DFT results

gas-phase dissociative electron attachment e⁻ + InMe2(SiMe3) → InMe(SiMe3)⁻ + CH3
functional: ωB97M-V//ωB97X-D3(BJ)
remark: not checked against measurements
thermochemical threshold energy at 0 K: 1.39 eV

gas-phase dissociative ionization e⁻ + ZrCl(OMe)3 → Zr(OMe)3⁺ + Cl + 2 e⁻
functional: r²SCAN-D4//ωB97X-D3(BJ)
remark: not checked against measurements
thermochemical threshold energy at 0 K: 11.03 eV

gas-phase dissociative ionization e⁻ + TiCp(OH)3 → TiCp(OH)2⁺ + OH + 2 e⁻
functional: PBE0-D3(BJ)//ωB97X-D3(BJ)
remark: not checked against measurements
thermochemical threshold energy at 0 K: 10.60 eV

non-resonant production of the Be⁺/S⁻ ion pair by electron impact on gaseous BeS
functional: B2GP-PLYP-D3(BJ)//ωB97X-D3(BJ)
remark: not checked against measurements
thermochemical threshold energy at 0 K: 10.22 eV

the gas-phase ion-pair formation e⁻ + SiF2Cl → SiFCl⁺ + F⁻ + e⁻
functional: r²SCAN-D4//ωB97X-D3(BJ)
remark: not checked against measurements
thermochemical threshold energy at 0 K: 11.38 eV

the gas-phase dissociative ionization e⁻ + SiH(NHMe) → Si(NHMe) + H⁺ + 2 e⁻
functional: CCSD(T)//ωB97X-D3(BJ)
remark: not checked against measurements
thermochemical threshold energy at 0 K: 16.82 eV

the gas-phase dissociative ionization e⁻ + WF5(SH) → WF4(SH) + F⁺ + 2 e⁻
functional: PBE0-D3(BJ)//ωB97X-D3(BJ)
remark: not checked against measurements
thermochemical threshold energy at 0 K: 21.53 eV

formation of the CO⁺/Rh(SiH3)(CO)3⁻ ion pair in electron collisions with free Rh(SiH3)(CO)4 molecules
functional: PBE0-D3(BJ)//ωB97X-D3(BJ)
remark: not checked against measurements
thermochemical threshold energy at 0 K: 13.15 eV